According to EAM (force field), Ti2MoWAg6Al6 (Fmmm) (-1.2% uniaxial strain along [010]) has an energy relative to the unstrained cell of 0.329 meV/atom and a uniaxial stress, positive in tension of -0.510 GPa.